| Compound | Space group | Method | Result |
|---|---|---|---|
| K$_{2}$SiTe$_{5}$ | I4/mcm, #140 | r2SCAN+rVV10 | electric field gradient (EFG) V$_{zz}$ at silicon nuclei -0.73 ×10²¹ V/m²; EFG asymmetry parameter η at the Si site 0.00 |
| Na$_{3}$SbSe$_{3}$ | P2$_{1}$3, #198 | r2SCAN+rVV10 | average QTAIM atomic volume of Na 9.9 Å³; average QTAIM atomic volume of Sb 27.4 Å³; average QTAIM atomic volume of Se 40.2 Å³ |